With r²SCAN, we obtain for Cs2Bi2Ga2O7 in P-3m1 an electron density-of-states effective mass of 1.4 m0, an electron effective density of states (Nc) at 300 K of 4.2e+19 per cm³, an energy difference between the first and second conduction bands of 0.88 eV, an effective mass of holes of 35 m0, a hole density-of-states effective mass of 36 m0 and a 300 K effective density of valence-band states NV of 5.3e+21 per cm³.
With r²SCAN, we obtain for Zn2AlAsO6 in C2/c an electron density-of-states effective mass of 0.32 m0, an electron effective density of states (Nc) at 300 K of 4.5e+18 per cm³, an energy difference between the first and second conduction bands of 2.18 eV, an effective mass of holes of 3.1 m0, a hole density-of-states effective mass of 12 m0 and a 300 K effective density of valence-band states NV of 1.1e+21 per cm³.
With r²SCAN, we obtain for VO(SeO4) in C2/c an electron density-of-states effective mass of 5.1 m0, an electron effective density of states (Nc) at 300 K of 2.9e+20 per cm³, an energy offset of the next same-spin conduction band of 0.00 eV, an effective mass of holes of 14 m0, a hole density-of-states effective mass of 13 m0 and a 300 K effective density of valence-band states NV of 1.2e+21 per cm³.
Calculations on Sr3LaMn2Ti2O12 in P1 with r2SCAN+U yield an electron density-of-states effective mass of 3.7 m0, an electron effective density of states (Nc) at 300 K of 1.8e+20 per cm³, an energy offset of the next same-spin conduction band of 0.50 eV, an effective mass of holes of 6.3 m0, a hole density-of-states effective mass of 6.4 m0 and a 300 K effective density of valence-band states NV of 4e+20 per cm³.